Simulation summary

formula	space group	system	method	remark	result
ordered Cd0.25Zn0.75S	P-43m, #215	vacant zinc site, under the most favorable growth conditions for the defect	r2SCAN with HSE06 band edges	-	formation energy with Fermi level at valence band top (charge -2) 4.44 eV
BaCu3InS4	Ama2, #40	(100) surface, outermost layer a half layer of Ba, subsurface S	r2SCAN	-	outer atoms move out from slab middle (Ba) -0.39 Å
ordered W0.75Mo0.25S2	P-6m2, #187	vacant tungsten site, under growth conditions most conducive to the defect, on the 1a site at (0, 0, 0)	r2SCAN+rVV10 with HSE06 band edges	-	formation energy with Fermi level at valence band top (charge 0) 4.06 eV; formation energy with Fermi level at valence band top (charge -1) 4.43 eV; formation energy with Fermi level at valence band top (charge -2) 5.39 eV
karrooite (MgTi2O5)	Cmcm, #63	vacant oxygen site, at (0, 0.05, 0.11), Wyckoff 8f, defect E_form minimized over allowed chemical potentials	r2SCAN with HSE06 band edges	further charges may be stable	formation energy with Fermi level in mid gap -1.15 eV
RbSbO2	C2/c, #15	(010) surface, outermost layer Rb, subsurface Sb, from the bulk band edges	r2SCAN	-	electron affinity 1.30 eV
BiF5	I4/m, #87	(210) surface, outermost layer 2 F (out of BiF5), subsurface BiF3 (out of BiF5) and BiF5	r2SCAN+rVV10	-	tensile surface stress averaged over directions 0.0 N/m
melilite-type Ba2MgGe2O7	-	nitrogen atom occupying an oxygen lattice site, 2c position, (x, y, z) = (0, 0.5, 0.84)	r2SCAN with HSE06 band edges	-	transition level above valence band (+1/0) 0.89 eV; transition level below conduction band (+1/0) 4.62 eV; transition level above valence band (0/-1) 2.51 eV; transition level below conduction band (0/-1) 3.01 eV
NaEuAsS4	Ama2, #40	(110) surface, outermost layer S, subsurface S and S	r2SCAN	-	moment within spheres of topmost atoms (Eu) 6.79 μB
Al3TiN4	Pm-3m	(110) surface, ending in half a plane of Al2N2 over AlTiN2	r2SCAN	-	tensile surface stress averaged over directions 3.0 N/m
Ba2NdSbO6	R-3, #148	vacant antimony site	r2SCAN with HSE06 band edges	further charges may be stable; 4f levels left out	transition level above valence band (-3/-5) 2.57 eV; transition level below conduction band (-3/-5) 3.15 eV
ordered Hf0.5Zr0.5O2	Pc, #7	pair made of an yttrium atom occupying a zirconium lattice site and a lanthanum atom occupying a zirconium lattice site, ordered mixed crystal	HSE06	the host may rearrange around La_Zr–Y_Zr(+1)	net spin moment (charge +1) 1 μB
CsP7	Pbcm, #57	(100) surface, outermost layer P, subsurface 2 P, from the bulk band edges	HSE06	-	ionization potential 4.98 eV
Cs3Pr2PmS6	C2/m	Tb on Pr's site	r2SCAN+rVV10 with HSE06 band edges	-	unpaired electrons outside 4f shells (charge +2) 0.00; unpaired electrons outside 4f shells (charge +1) 1; unpaired electrons outside 4f shells (charge 0) 0.00
scheelite-type AgTcO4	I41/a, #88	(213) surface, outermost layer O, subsurface O, AgO2 and Tc	r2SCAN	-	surface energy 0.27 J/m²
La3MoO7	Cmcm, #63	(110) surface, outermost layer a half layer of O, subsurface 2 O and La and, on the other side, outermost layer a half layer of O, subsurface 3 O	r2SCAN+U	-	mean surface energy 0.79 J/m²; filled surface states above valence top 0.48 eV; mean tensile surface stress averaged over directions 1.1 N/m
cubic GaN	-	antisite gallium on the nitrogen sublattice	r2SCAN with HSE06 band edges	further charges may be stable	transition level above valence band (+2/+1) 1.32 eV; transition level below conduction band (+2/+1) 1.68 eV; transition level above valence band (+1/0) 2.12 eV; transition level below conduction band (+1/0) 0.89 eV; transition level above valence band (0/-1) 2.71 eV; transition level below conduction band (0/-1) 0.29 eV